Relaxed structures from a DFT study of Mn on Al's site at the 1/2⟨110⟩ 60° dislocation in Al (Fm-3m)

They can include metastable forms and reference structures, such as a clean host or a free molecule. Learned potentials proposed many of the starting structures, and made any amorphous part.

The defect in the dipole's cell (Al629Mn, net moment 0.6 μB), relaxed in PBEsol with the first 423 atoms held:
630
Lattice="43.3893 0 -0.7098 1.2841 27.7781 0.7352 0 0 8.5178" pbc="T T T"
Al 42.283 10.453 -0.291
Al 39.009 12.646 -0.262
Al 27.617 3.15 -0.191
Al 22.583 3.271 -0.233
Al 24.313 5.518 -0.17
Al 40.767 8.048 -0.192
Al 37.442 10.248 -0.186
Al 36.067 0.99 -0.058
Al 32.639 3.179 -0.118
Al 37.671 3.33 -0.068
Al 29.294 5.449 -0.14
Al 34.268 5.519 -0.109
Al 39.254 5.678 -0.104
Al 26.018 7.792 -0.125
Al 30.944 7.769 -0.119
Al 21.109 7.94 -0.125
Al 35.867 7.873 -0.133
Al 41.154 1.187 -0.003
Al 42.734 3.523 -0.03
Al 2.209 8.272 0.344
Al 3.698 10.674 0.251
Al 0.896 5.864 0.652
Al 2.873 1.386 0.794
Al 4.491 3.717 0.83
Al 39.265 24.295 0.781
Al 44.328 24.488 0.819
Al 40.845 26.63 0.753
Al 41.233 19.77 0.943
Al 42.745 22.14 0.854
Al 8.019 1.49 0.991
Al 42.991 15.171 1.014
Al 39.718 17.365 1.043
Al 18.273 1.177 1.109
Al 13.153 1.408 1.09
Al 9.747 3.768 1.118
Al 6.125 5.994 1.135
Al 41.42 12.756 1.096
Al 38.171 14.949 1.142
Al 25.104 3.194 1.203
Al 20.053 3.373 1.179
Al 14.944 3.61 1.175
Al 21.814 5.596 1.242
Al 43.195 8.152 1.166
Al 39.868 10.345 1.187
Al 36.594 12.546 1.214
Al 33.527 0.907 1.316
Al 30.129 3.143 1.265
Al 35.153 3.246 1.332
Al 26.805 5.466 1.262
Al 31.78 5.468 1.298
Al 36.758 5.592 1.316
Al 16.768 5.804 1.251
Al 41.759 5.77 1.322
Al 11.492 6.012 1.274
Al 28.48 7.762 1.299
Al 33.406 7.808 1.298
Al 23.559 7.853 1.292
Al 18.676 8.045 1.302
Al 38.322 7.954 1.264
Al 13.914 8.303 1.338
Al 35.008 10.167 1.269
Al 38.609 1.086 1.392
Al 40.196 3.424 1.367
Al 9.278 8.399 1.398
Al 15.6 10.571 1.396
Al 17.28 12.84 1.433
Al 10.841 10.766 1.463
Al 12.485 13.056 1.479
Al 14.131 15.335 1.505
Al 9.285 15.421 1.545
Al 15.8 17.611 1.541
Al 2.543 26.828 1.519
Al 4.59 8.361 1.597
Al 6.091 10.733 1.584
Al 7.673 13.087 1.55
Al 4.438 15.35 1.617
Al 1.169 17.57 1.647
Al 6.042 17.709 1.586
Al 10.927 17.733 1.557
Al 2.744 19.945 1.594
Al 12.593 20.028 1.586
Al 7.667 20.05 1.58
Al 4.342 22.299 1.57
Al 14.298 22.302 1.631
Al 9.317 22.37 1.6
Al 5.97 24.639 1.578
Al 7.621 26.969 1.622
Al 2.851 12.971 1.67
Al 16.026 24.549 1.694
Al 10.992 24.67 1.651
Al 12.698 26.944 1.728
Al 1.298 10.569 1.763
Al 17.784 26.762 1.766
Al 1.9 3.621 2.147
Al 38.295 26.529 2.14
Al 0.314 1.288 2.159
Al 3.465 5.945 2.217
Al 41.802 24.394 2.223
Al 43.389 26.731 2.198
Al 5.437 1.463 2.298
Al 43.678 19.864 2.326
Al 40.24 22.048 2.268
Al 7.12 3.751 2.441
Al 43.83 12.869 2.449
Al 42.132 17.473 2.403
Al 38.805 19.665 2.425
Al 15.714 1.298 2.523
Al 10.59 1.477 2.476
Al 42.283 10.453 2.548
Al 40.58 15.061 2.495
Al 27.617 3.15 2.649
Al 22.583 3.271 2.606
Al 17.508 3.488 2.596
Al 12.357 3.721 2.583
Al 40.767 8.048 2.648
Al 39.009 12.646 2.577
Al 32.639 3.179 2.722
Al 29.294 5.449 2.7
Al 24.312 5.518 2.669
Al 34.268 5.519 2.73
Al 19.304 5.694 2.663
Al 39.254 5.678 2.736
Al 14.176 5.92 2.684
Al 8.78 6.023 2.666
Al 26.018 7.792 2.714
Al 30.943 7.769 2.72
Al 21.109 7.94 2.714
Al 35.867 7.873 2.706
Al 16.274 8.166 2.736
Al 37.442 10.248 2.653
Al 36.067 0.99 2.781
Al 41.154 1.187 2.837
Al 37.671 3.33 2.771
Al 42.734 3.523 2.809
Al 11.592 8.408 2.785
Al 17.988 10.436 2.791
Al 13.221 10.698 2.846
Al 6.946 8.365 2.88
Al 8.466 10.761 2.934
Al 14.886 12.964 2.875
Al 10.078 13.096 2.929
Al 11.711 15.399 2.942
Al 5.264 13.044 3.023
Al 6.861 15.402 2.995
Al 3.602 17.651 3.031
Al 8.484 17.739 2.988
Al 13.367 17.689 2.969
Al 5.204 20.01 3.003
Al 15.051 19.967 3.008
Al 10.131 20.057 3.002
Al 1.852 22.226 2.984
Al 6.83 22.35 3.002
Al 11.806 22.353 3.037
Al 3.457 24.572 2.968
Al 8.481 24.676 3.034
Al 5.082 26.911 2.983
Al 3.698 10.674 3.091
Al 2.017 15.271 3.087
Al 13.506 24.626 3.097
Al 10.161 26.978 3.105
Al 2.209 8.272 3.184
Al 15.237 26.868 3.173
Al 0.896 5.864 3.491
Al 2.873 1.386 3.633
Al 39.265 24.295 3.62
Al 40.845 26.63 3.592
Al 4.491 3.717 3.669
Al 42.745 22.14 3.694
Al 44.328 24.488 3.658
Al 8.019 1.49 3.83
Al 41.233 19.77 3.782
Al 18.273 1.177 3.948
Al 13.153 1.408 3.929
Al 41.42 12.756 3.935
Al 42.991 15.171 3.853
Al 39.718 17.365 3.882
Al 25.104 3.194 4.042
Al 20.053 3.373 4.018
Al 14.944 3.61 4.014
Al 9.747 3.768 3.958
Al 6.125 5.994 3.974
Al 43.195 8.152 4.005
Al 39.868 10.345 4.027
Al 38.171 14.949 3.981
Al 30.129 3.143 4.105
Al 26.805 5.466 4.102
Al 31.78 5.468 4.137
Al 21.814 5.596 4.082
Al 16.768 5.804 4.09
Al 11.492 6.012 4.114
Al 28.48 7.762 4.138
Al 33.406 7.808 4.137
Al 23.559 7.853 4.131
Al 18.676 8.045 4.142
Al 38.322 7.954 4.104
Al 35.008 10.167 4.108
Al 36.594 12.546 4.053
Al 33.527 0.907 4.155
Al 38.609 1.086 4.231
Al 35.153 3.246 4.171
Al 40.196 3.424 4.206
Al 36.758 5.592 4.155
Al 41.759 5.77 4.161
Al 13.914 8.303 4.177
Al 9.278 8.399 4.238
Al 15.6 10.571 4.235
Al 10.841 10.766 4.302
Al 17.28 12.84 4.272
Al 12.485 13.056 4.318
Al 14.131 15.335 4.344
Al 4.59 8.361 4.436
Al 6.091 10.733 4.423
Al 7.673 13.087 4.389
Al 9.285 15.421 4.384
Al 15.8 17.611 4.38
Al 6.042 17.709 4.425
Al 10.927 17.733 4.397
Al 2.744 19.945 4.433
Al 12.593 20.028 4.425
Al 7.667 20.05 4.419
Al 4.342 22.299 4.409
Al 9.317 22.37 4.44
Al 5.97 24.639 4.417
Al 2.543 26.828 4.358
Al 2.851 12.971 4.509
Al 4.438 15.35 4.456
Al 1.169 17.57 4.487
Al 14.298 22.302 4.47
Al 16.026 24.549 4.533
Al 10.992 24.67 4.49
Al 7.621 26.969 4.461
Al 1.298 10.569 4.602
Al 17.784 26.762 4.605
Al 12.698 26.944 4.567
Al 0.314 1.288 4.998
Al 1.9 3.621 4.986
Al 38.295 26.529 4.98
Al 43.389 26.731 5.037
Al 5.437 1.463 5.137
Al 3.465 5.945 5.056
Al 40.24 22.048 5.107
Al 41.802 24.394 5.062
Al 42.132 17.473 5.243
Al 43.678 19.864 5.165
Al 10.59 1.477 5.316
Al 7.12 3.751 5.281
Al 43.83 12.869 5.289
Al 40.58 15.061 5.334
Al 38.805 19.665 5.265
Al 15.714 1.298 5.362
Al 22.583 3.271 5.445
Al 17.508 3.488 5.436
Al 12.357 3.721 5.422
Al 42.283 10.453 5.387
Al 39.009 12.646 5.417
Al 27.617 3.15 5.488
Al 29.294 5.449 5.539
Al 24.312 5.518 5.508
Al 19.304 5.694 5.502
Al 14.176 5.92 5.523
Al 8.78 6.023 5.506
Al 35.867 7.873 5.545
Al 40.767 8.048 5.487
Al 37.442 10.248 5.493
Al 36.067 0.99 5.62
Al 32.639 3.179 5.561
Al 37.671 3.33 5.61
Al 42.734 3.523 5.648
Al 34.268 5.519 5.57
Al 39.254 5.678 5.575
Al 26.018 7.792 5.553
Al 30.944 7.769 5.56
Al 21.109 7.94 5.553
Al 16.274 8.166 5.576
Al 11.592 8.408 5.624
Al 17.988 10.436 5.63
Al 41.154 1.187 5.676
Al 6.946 8.365 5.72
Al 13.221 10.698 5.685
Al 14.886 12.964 5.714
Al 8.466 10.761 5.773
Al 10.078 13.096 5.768
Al 6.861 15.402 5.835
Al 11.711 15.399 5.781
Al 8.484 17.739 5.827
Al 13.367 17.689 5.809
Al 5.204 20.01 5.842
Al 15.051 19.967 5.847
Al 10.131 20.057 5.841
Al 1.852 22.226 5.823
Al 6.83 22.35 5.841
Al 3.457 24.572 5.807
Al 5.082 26.911 5.823
Al 3.698 10.674 5.93
Al 5.264 13.044 5.863
Al 2.017 15.271 5.926
Al 3.602 17.651 5.871
Al 11.806 22.353 5.877
Al 13.506 24.626 5.936
Al 8.481 24.676 5.873
Al 10.161 26.978 5.945
Al 2.209 8.272 6.023
Al 15.237 26.868 6.012
Al 0.896 5.864 6.33
Al 40.845 26.63 6.432
Al 2.873 1.386 6.472
Al 4.491 3.717 6.508
Al 42.745 22.14 6.533
Al 39.265 24.295 6.459
Al 44.328 24.488 6.497
Al 41.233 19.77 6.622
Al 8.019 1.49 6.669
Al 42.991 15.171 6.692
Al 39.718 17.365 6.722
Al 18.273 1.177 6.787
Al 13.153 1.408 6.769
Al 9.747 3.768 6.797
Al 6.125 5.994 6.814
Al 43.195 8.152 6.845
Al 41.42 12.756 6.775
Al 38.171 14.949 6.82
Al 30.129 3.143 6.944
Al 25.104 3.194 6.882
Al 20.053 3.373 6.858
Al 14.944 3.61 6.853
Al 26.805 5.466 6.941
Al 21.814 5.596 6.921
Al 16.768 5.804 6.929
Al 38.322 7.954 6.943
Al 35.008 10.167 6.948
Al 39.868 10.345 6.866
Al 36.594 12.546 6.893
Al 33.527 0.907 6.995
Al 35.153 3.246 7.01
Al 40.196 3.424 7.046
Al 31.78 5.468 6.976
Al 36.758 5.592 6.995
Al 41.759 5.77 7
Al 11.493 6.012 6.953
Al 28.48 7.762 6.977
Al 33.406 7.808 6.976
Al 23.559 7.853 6.971
Al 18.676 8.045 6.981
Al 13.914 8.303 7.016
Al 38.609 1.086 7.071
Al 9.278 8.399 7.077
Al 15.6 10.571 7.074
Al 10.841 10.766 7.142
Al 17.28 12.84 7.112
Al 7.673 13.087 7.228
Al 12.485 13.056 7.157
Al 14.131 15.335 7.183
Al 9.285 15.421 7.223
Al 15.8 17.611 7.219
Al 10.927 17.733 7.236
Al 4.342 22.299 7.248
Al 2.543 26.828 7.197
Al 4.59 8.361 7.275
Al 6.091 10.733 7.262
Al 2.851 12.971 7.348
Al 4.438 15.35 7.295
Al 1.169 17.57 7.326
Al 6.042 17.709 7.265
Al 2.744 19.945 7.273
Al 12.593 20.028 7.264
Al 7.667 20.05 7.258
Al 14.298 22.302 7.31
Al 9.317 22.37 7.279
Al 5.97 24.639 7.256
Al 10.992 24.67 7.33
Al 7.621 26.969 7.301
Al 1.298 10.569 7.442
Al 16.026 24.549 7.372
Al 17.784 26.762 7.445
Al 12.698 26.944 7.406
Al 0.314 1.288 7.838
Al 1.9 3.621 7.826
Al 38.295 26.529 7.819
Al 3.465 5.945 7.895
Al 40.24 22.048 7.947
Al 41.802 24.394 7.901
Al 43.389 26.731 7.876
Al 5.437 1.463 7.977
Al 43.678 19.864 8.005
Al 7.12 3.751 8.12
Al 43.83 12.869 8.128
Al 42.132 17.473 8.082
Al 38.805 19.665 8.104
Al 15.714 1.298 8.202
Al 10.59 1.477 8.155
Al 40.58 15.061 8.174
Al 17.508 3.488 8.275
Al 12.357 3.721 8.262
Al 19.304 5.694 8.341
Al 8.78 6.023 8.345
Al 14.176 5.92 8.362
Al 16.274 8.166 8.415
Al 11.592 8.408 8.464
Al 17.988 10.436 8.47
Al 13.221 10.698 8.524
Al 6.946 8.365 8.559
Al 8.466 10.761 8.613
Al 14.886 12.964 8.553
Al 10.078 13.096 8.607
Al 11.711 15.399 8.621
Al 13.367 17.689 8.648
Al 3.457 24.572 8.647
Al 5.264 13.044 8.702
Al 6.861 15.402 8.674
Al 3.602 17.651 8.71
Al 8.484 17.739 8.667
Al 5.204 20.01 8.681
Al 15.051 19.967 8.687
Al 10.131 20.057 8.68
Al 1.852 22.226 8.663
Al 6.83 22.35 8.681
Al 11.806 22.353 8.716
Al 8.481 24.676 8.713
Al 5.082 26.911 8.662
Al 2.017 15.271 8.766
Al 13.506 24.626 8.776
Al 10.161 26.978 8.784
Al 15.237 26.868 8.852
Al 25.916 0.866 -0.266
Al 20.832 1.058 -0.305
Al 30.977 0.844 -0.154
Al 34.174 12.468 -0.157
Al 27.683 10.089 -0.1
Al 32.569 10.11 -0.125
Al 22.815 10.218 -0.081
Al 29.323 12.402 -0.087
Al 30.951 14.726 -0.093
Al 24.49 12.498 -0.047
Al 26.136 14.816 -0.024
Al 28.821 23.98 0.32
Al 23.652 24.218 0.292
Al 32.515 21.826 0.403
Al 25.471 26.383 0.372
Al 30.568 26.304 0.486
Al 34.121 24.107 0.658
Al 35.738 26.435 0.673
Al 37.715 21.955 0.817
Al 23.384 0.94 1.131
Al 36.389 19.552 1.105
Al 28.444 0.83 1.203
Al 34.905 17.153 1.207
Al 25.244 10.133 1.331
Al 30.125 10.084 1.312
Al 31.746 12.421 1.306
Al 33.35 14.776 1.274
Al 30.113 17.081 1.339
Al 20.392 10.317 1.353
Al 26.902 12.426 1.352
Al 22.073 12.591 1.391
Al 28.535 14.734 1.357
Al 23.722 14.851 1.426
Al 27.022 19.299 1.424
Al 31.599 19.45 1.396
Al 18.944 15.121 1.468
Al 25.375 17.09 1.47
Al 20.637 17.402 1.508
Al 22.395 19.675 1.549
Al 17.512 19.881 1.586
Al 29.813 21.766 1.623
Al 24.431 21.879 1.597
Al 19.3 22.126 1.64
Al 26.262 24.037 1.721
Al 21.1 24.338 1.704
Al 28.014 26.317 1.823
Al 22.903 26.521 1.777
Al 31.481 24.048 1.897
Al 33.163 26.353 2.022
Al 35.148 21.871 2.115
Al 36.71 24.199 2.16
Al 20.83 1.06 2.534
Al 37.311 17.252 2.534
Al 25.915 0.861 2.575
Al 35.76 14.851 2.627
Al 30.981 0.845 2.686
Al 27.684 10.094 2.743
Al 32.568 10.11 2.714
Al 34.173 12.47 2.681
Al 30.933 14.749 2.744
Al 32.494 17.092 2.704
Al 33.981 19.459 2.685
Al 22.812 10.211 2.759
Al 29.323 12.41 2.753
Al 24.483 12.485 2.795
Al 19.675 12.716 2.833
Al 26.13 14.749 2.824
Al 27.756 17.046 2.843
Al 21.336 14.994 2.871
Al 16.546 15.237 2.908
Al 23.012 17.263 2.908
Al 18.23 17.513 2.948
Al 29.265 19.415 2.9
Al 24.765 19.507 2.946
Al 19.97 19.781 2.995
Al 27.101 21.682 2.988
Al 21.84 22.02 3.048
Al 16.792 22.224 3.058
Al 23.676 24.199 3.122
Al 18.556 24.448 3.121
Al 32.484 21.817 3.235
Al 28.832 24.002 3.16
Al 25.473 26.375 3.218
Al 20.339 26.647 3.19
Al 30.573 26.3 3.325
Al 34.118 24.1 3.497
Al 35.732 26.432 3.511
Al 37.717 21.952 3.656
Al 36.387 19.548 3.941
Al 28.443 0.828 4.041
Al 23.384 0.94 3.972
Al 34.903 17.15 4.037
Al 31.747 12.421 4.14
Al 33.346 14.777 4.111
Al 25.245 10.13 4.171
Al 30.124 10.082 4.151
Al 20.392 10.318 4.192
Al 26.903 12.419 4.201
Al 22.073 12.592 4.236
Al 28.539 14.724 4.215
Al 30.108 17.079 4.222
Al 23.722 14.851 4.269
Al 18.945 15.122 4.31
Al 25.379 17.093 4.282
Al 31.604 19.446 4.258
Al 20.64 17.404 4.354
Al 27.011 19.33 4.417
Al 22.398 19.677 4.413
Al 17.512 19.881 4.424
Al 24.412 21.884 4.448
Al 29.808 21.768 4.465
Al 19.303 22.126 4.474
Al 21.096 24.343 4.538
Al 26.267 24.01 4.574
Al 22.904 26.523 4.609
Al 31.472 24.035 4.742
Al 28.013 26.305 4.667
Al 35.161 21.87 4.949
Al 33.161 26.349 4.858
Al 36.714 24.198 4.998
Al 25.916 0.862 5.416
Al 20.832 1.058 5.373
Al 37.309 17.253 5.371
Al 30.975 0.84 5.524
Al 34.174 12.468 5.52
Al 35.762 14.851 5.466
Al 32.521 17.079 5.539
Al 33.996 19.453 5.52
Al 27.683 10.086 5.584
Al 32.569 10.11 5.552
Al 22.816 10.217 5.599
Al 29.324 12.396 5.597
Al 24.49 12.493 5.638
Al 30.949 14.725 5.585
Al 19.677 12.72 5.673
Al 26.137 14.805 5.668
Al 21.343 15.005 5.713
Al 16.543 15.236 5.747
Al 27.765 17.116 5.738
Al 23.052 17.29 5.748
Al 18.228 17.512 5.789
Al 29.231 19.477 5.825
Al 19.961 19.78 5.835
Al 24.82 19.583 5.862
Al 27.067 21.602 5.905
Al 21.807 22.038 5.886
Al 16.794 22.223 5.897
Al 28.809 23.964 6.009
Al 23.649 24.223 5.955
Al 18.553 24.45 5.959
Al 20.336 26.65 6.028
Al 32.56 21.83 6.073
Al 25.477 26.372 6.056
Al 30.563 26.296 6.16
Al 34.139 24.115 6.333
Al 35.743 26.438 6.35
Al 37.716 21.955 6.496
Al 23.382 0.942 6.809
Al 36.39 19.552 6.782
Al 28.44 0.827 6.881
Al 34.908 17.148 6.882
Al 25.247 10.134 7.009
Al 30.128 10.078 6.99
Al 20.393 10.32 7.032
Al 26.904 12.447 7.036
Al 31.75 12.418 6.983
Al 28.541 14.751 7.049
Al 33.359 14.77 6.952
Al 30.177 17.04 7.031
Al 22.078 12.604 7.073
Al 23.74 14.883 7.105
Al 18.946 15.125 7.148
Al 25.43 17.225 7.137
Al 31.627 19.445 7.08
Al 20.653 17.406 7.189
Mn 27.03 19.288 7.168
Al 22.393 19.69 7.241
Al 17.509 19.881 7.264
Al 29.968 21.828 7.319
Al 24.333 21.937 7.297
Al 19.297 22.129 7.316
Al 26.253 24.005 7.403
Al 21.085 24.349 7.381
Al 28.011 26.295 7.504
Al 22.9 26.524 7.451
Al 31.534 24.083 7.583
Al 33.18 26.366 7.699
Al 35.149 21.872 7.792
Al 36.707 24.198 7.839
Al 37.309 17.253 8.211
Al 35.763 14.851 8.308
Al 32.525 17.078 8.387
Al 33.992 19.459 8.365
Al 19.676 12.719 8.511
Al 21.341 15.003 8.544
Al 27.768 17.119 8.463
Al 29.236 19.466 8.493
Al 16.542 15.236 8.586
Al 23.047 17.287 8.583
Al 18.227 17.511 8.624
Al 24.822 19.555 8.56
Al 27.068 21.606 8.601
Al 19.96 19.78 8.673
Al 21.808 22.034 8.734
Al 16.794 22.223 8.737
Al 18.553 24.449 8.8
Al 20.337 26.648 8.87
